Simulation summary

r2SCAN with HSE06 band edges predicts that a chromium-for-gallium substitution (Cr_Ga) in digallium trisulfide (Imm2) has a unpaired electrons (charge +1) of 2, a unpaired electrons (charge 0) of 3, a unpaired electrons (charge -1) of 4 and a unpaired electrons (charge -2) of 5.

DFT (r2SCAN) gives Y₂NiRu(0 0 1) (P4/mmm) (terminated by half a layer of Ni, with Y beneath) a tensile surface stress averaged over directions of -0.4 N/m.

hybrid DFT (HSE06) gives the (01-1) surface of CuC2NH2Br (P-1) (ending in H over Br, from the bulk band edges) an electron affinity of 3.38 eV.

hybrid DFT (HSE06) predicts that nickel hexafluoroantimonate(0 0 1) (P1̄) (F-terminated, with F, F and Sb beneath, from the bulk band edges) has an electron affinity of 5.58 eV.

r2SCAN with HSE06 band edges predicts that N vacancy in CaMg2N2 (P-3m1) (in the growth that favours it most) has a formation energy with Fermi level in mid gap of 0.89 eV.

DFT (r2SCAN) gives Cu in dilute solid solution in ErMnNi₄ (F4̄3m) (remark: it replaces Ni) a heat of solution at saturation of 0.09 eV and a change of volume of 1.3 Å³ per solute atom.

r2SCAN with HSE06 band edges gives F on O's site in BaAl2(P2O7)2 (P-1) (site 2i at 0.23 0.64 0.98, in the growth that favours it most) a formation energy with Fermi level in mid gap of 1.22 eV.

r2SCAN with HSE06 band edges gives a magnesium-for-lutetium substitution (Mg_Lu) in pyrochlore lutetium stannate an emission width at 300 K (electron capture at charge 0) of 0.63 eV.